DFT results

PET-OMAD-S (machine-learned potential) gives Mo2TaNbC4 [Pmmm] a bulk modulus B_0 of 308 GPa.
HSE06 gives cubic perovskite CaNbO3 [Pm-3m] a bulk modulus B_0 of 199 GPa.